Formula	System	Method	Remark	Result
α-cristobalite SiO$_2$(101) with 4.9 Q³ silanols/nm²	surface O atom (bonded to Si, and to Zr of the adsorbate; 0.3 Å below the adsorbate-free surface's top heavy atom) beside the adsorbed product of the step O-Zr(NMe2)3* + NH3 → O-Zr(NH2)(NMe2)2* + HNMe2 (earlier: Zr(NMe2)4 binds at O-H and loses NMe2 as HNMe2), 0.61 nm⁻² coverage	r2SCAN+rVV10	the product may have lower forms	bond length O-Si 1.59 Å; bond length O-Zr (to the adsorbate) 2.00 Å
zinc-blende SiGe	fluorine interstitial adjacent to an oxygen interstitial, ordered alloy, q = -1, point group Cs	r2SCAN meta-GGA	the defect has a further local mode, which wasn't calculated	bond length O-Si (at the defect, 64-site cell, one k-point) 1.629 Å; bond length F-Si (at the defect, 64-site cell, one k-point) 1.779 Å; net spin moment 0 μB
Si(100)(2×1) with 0.5 ML NH$_2$ and 0.5 ML H paired on each dimer, with NH$_2$ confined to one side of the row	O atom (bonded to 2 Si of the surface) of reacted H2O2 (split into H2O (with no bond to the surface) and O (on Si)), 0.85 nm⁻² coverage	r2SCAN+rVV10	other products may be lower	bond length O-Si (to the surface) 1.66 Å; height above the adsorbate-free surface's top heavy atom -1.0 Å